SrLaRu2Ge2 (P4mm)
functional: GGA-PBEsol
formation energy per atom: -0.58 eV/atom

Bi₂In₂OS₅ (P1)
functional: r²SCAN+D3(BJ)
remark: doubtful: it includes the strain energy of another functional's geometry
formation energy per atom: -0.75 eV/atom

Mg2Pb3S4Se (R3m)
functional: r²SCAN+SOC
formation energy per atom: -0.84 eV/atom

Cu₃NiPdSc (R3m)
functional: r²SCAN
formation energy per atom: -0.37 eV/atom

Pt₃Ti₅ (Cmmm)
functional: GGA-PBEsol
formation energy per atom: -0.72 eV/atom

elpasolite Rb2KGaF6 (Fm-3m)
functional: HSE06
formation energy per atom: -2.93 eV/atom

HfN₃NbZr (P6₃mc)
functional: GGA-PBEsol
formation energy per atom: -1.67 eV/atom

CuNiP (F-43m)
functional: r²SCAN
formation energy per atom: -0.27 eV/atom

Ga4AlN5 (I-4)
functional: LDA
formation energy per atom: -1.00 eV/atom

Rh2CoAl3 (P4/mmm)
functional: MS0
formation energy per atom: -1.06 eV/atom

lithium aluminum disulfide (LiAlS₂) (I4̄2d)
functional: MS2
remark: doubtful: it includes the strain energy of another functional's geometry
formation energy per atom: -1.44 eV/atom

Hf4Pt4Zn3Hg (P-1)
functional: GGA-PBEsol
formation energy per atom: -0.79 eV/atom

C₂NbV₂ (C2/c)
functional: TM
remark: doubtful: it includes the strain energy of another functional's geometry
formation energy per atom: -0.57 eV/atom

Cd₃SeSnTe₃ (R3m)
functional: GGA-PBEsol
formation energy per atom: -0.33 eV/atom

Ga4NP2As (Pmm2)
functional: PET-OMat-S (machine-learned potential)
formation energy per atom: -0.26 eV/atom

Ca₅MgS₆ (C2/m)
functional: SevenNet-0 (machine-learned potential)
formation energy per atom: -2.01 eV/atom

Sc4ZrRh (P4/mmm)
functional: HSE06
formation energy per atom: -0.38 eV/atom

Mo2IrSi3 (P4/mmm)
functional: GGA-PBEsol
formation energy per atom: -0.33 eV/atom

KAlS2 (P-4m2)
functional: HSE06
formation energy per atom: -1.24 eV/atom

Ag₂Nb₅O₁₆Ta (P1)
functional: LDA
remark: doubtful: it includes the strain energy of another functional's geometry
formation energy per atom: -2.73 eV/atom

CaMg2Se3 (Immm)
functional: r²SCAN
formation energy per atom: -1.72 eV/atom

Al₃In₃Mn₂Ru₄ (I4/mmm)
functional: LDA
remark: doubtful: it includes the strain energy of another functional's geometry
formation energy per atom: -0.07 eV/atom

Pb₄Pd₃Pt (Pm)
functional: HSE06
formation energy per atom: -0.40 eV/atom

Cd₃STe₃Zn (R3m)
functional: r²SCAN+D4+SOC
remark: doubtful: it includes the strain energy of another functional's geometry
formation energy per atom: -0.58 eV/atom